Simulation summary

CdCS3 (space group R-3c, rhombohedral) / PBEsol / hole mass (harmonic mean over directions): 0.882 m_e / shear modulus (Hill average): 18.76 GPa / Young's modulus (Hill average): 50.49 GPa / elastic constant C11: 102.5 GPa / elastic constant C12: 52.68 GPa
SrMg2N2 (space group P-3m1, trigonal), under biaxial strain of +1.6% in the (0001) plane / PBE / hole mass (harmonic mean over directions): 0.360 m_e / mean in-plane stress, positive in tension: 2.970 GPa
Al3PN2 (space group Cmc21, orthorhombic) / PBEsol (remark: doubtful) / hole mass (harmonic mean over directions): 0.952 m_e
KYSe2 (space group R-3m, rhombohedral) / PBEsol / hole mass (harmonic mean over directions): 0.416 m_e / shear modulus (Hill average): 25.05 GPa / Young's modulus (Hill average): 62.01 GPa / elastic constant C11: 79.80 GPa / elastic constant C12: 21.38 GPa